tetragonal AgI<sub>4</sub>MnTl [I-4] by r2SCAN+U+rVV10 => mean local plus induced spin moment per Mn atom 5 μ_B
rhombohedral In<sub>2</sub>MnO<sub>6</sub>Zn [R3] by r2SCAN+U => mean local plus induced spin moment per Mn atom 3 μ_B
monoclinic Ir<sub>2</sub>Ni<sub>2</sub>W [C2/m] by r²SCAN => mean local plus induced spin moment per Ni atom 0.38 μ_B
trigonal CrO<sub>9</sub>Sr<sub>3</sub>Ta<sub>2</sub> [P-3m1] by r²SCAN => mean local plus induced spin moment per Cr atom 2 μ_B
rhombohedral F<sub>6</sub>MoW [R-3] by r2SCAN+U => mean local plus induced spin moment per W atom 3 μ_B, mean local plus induced spin moment per Mo atom 3 μ_B
cubic F<sub>6</sub>FeLiRb<sub>2</sub> [Fm-3m] by r2SCAN+U => mean local plus induced spin moment per Fe atom 5 μ_B
trigonal FeO<sub>6</sub>RbTe [P312] by r2SCAN+U => mean local plus induced spin moment per Fe atom 3 μ_B
tetragonal CrMn<sub>4</sub>V<sub>3</sub> [P4/mmm] by r²SCAN (remark: may be wrong, to judge by measurements) => mean local plus induced spin moment per Cr atom 3.22 μ_B
hexagonal GaLa<sub>3</sub>MnSe<sub>7</sub> [P6<sub>3</sub>] by r²SCAN => mean local plus induced spin moment per Mn atom 4.93 μ_B
WPd6Ga [P4/mmm] by r²SCAN => mean local plus induced spin moment per W atom 0.67 μ_B
CsFeI4 [P21/c] by r2SCAN+U+rVV10 => mean local plus induced spin moment per Fe atom 5 μ_B
NiAu2AlO6 [C2/c] by r2SCAN+U => mean local plus induced spin moment per Ni atom 1 μ_B
cubic perovskite LaNiO<sub>3</sub> by r²SCAN => mean local plus induced spin moment per Ni atom 1 μ_B
orthorhombic CrNO<sub>5</sub>Ta<sub>2</sub> [Pmn2<sub>1</sub>] by r2SCAN+U => mean local plus induced spin moment per Cr atom 3 μ_B
triclinic AgO<sub>4</sub>Ru [P-1] by r²SCAN => mean local plus induced spin moment per Ru atom 1.16 μ_B
tetragonal As<sub>2</sub>CaFe<sub>2</sub> [I4/mmm] by r²SCAN => mean local plus induced spin moment per Fe atom 2.93 μ_B
tetragonal Cu<sub>2</sub>FeS<sub>4</sub>Si [I-42m] by r²SCAN => mean local plus induced spin moment per Fe atom 4 μ_B
CrRuRh2 [Pmm2] by r²SCAN => mean local plus induced spin moment per Cr atom 1.67 μ_B
tetragonal CaMg<sub>6</sub>MnO<sub>8</sub> [P4/mmm] by r²SCAN => mean local plus induced spin moment per Mn atom 4.93 μ_B
monoclinic CeCoO<sub>4</sub>Rb [P2<sub>1</sub>/m] by r2SCAN+U => mean local plus induced spin moment per Co atom 4 μ_B
monoclinic MnS<sub>2</sub>Se<sub>2</sub>TiV [Cm] by r²SCAN => mean local plus induced spin moment per Mn atom 4.76 μ_B, mean local plus induced spin moment per V atom 2.79 μ_B
cubic AlAuNb<sub>6</sub> [Pm-3] by r²SCAN => mean local plus induced spin moment per Nb atom 0.32 μ_B
matlockite-type BrEuF by r2SCAN+U => mean local plus induced spin moment per Eu atom 6.99 μ_B
cubic Sb<sub>3</sub>Sc<sub>4</sub> [I-43d] by r²SCAN => mean local plus induced spin moment per Sc atom 0.73 μ_B
hexagonal AsFeTi [P-62m] by r²SCAN => mean local plus induced spin moment per Fe atom 1.8 μ_B
RhPdPt4 [Fddd] by r²SCAN => mean local plus induced spin moment per Rh atom 0.92 μ_B, mean local plus induced spin moment per Pd atom 0.30 μ_B
tetragonal Fe<sub>3</sub>O<sub>12</sub>RuSr<sub>4</sub> [P4/mmm] by r²SCAN => mean local plus induced spin moment per Ru atom 2.58 μ_B
triclinic CuH<sub>12</sub>N<sub>4</sub>O<sub>8</sub>Re<sub>2</sub> [P-1] by r2SCAN+U+rVV10 => mean local plus induced spin moment per Cu atom 1 μ_B
orthorhombic Mg<sub>3</sub>MnN<sub>3</sub> [Cmcm] by r²SCAN => mean local plus induced spin moment per Mn atom 1.97 μ_B
TlNiInF6 [P312] by r2SCAN+U => mean local plus induced spin moment per Ni atom 2 μ_B
monoclinic CoHfNaS<sub>3</sub> [P2<sub>1</sub>/m] by r²SCAN => mean local plus induced spin moment per Co atom 2 μ_B
orthorhombic InMn<sub>2</sub>Zr<sub>2</sub> [Cmmm] by r²SCAN => mean local plus induced spin moment per Mn atom 3.84 μ_B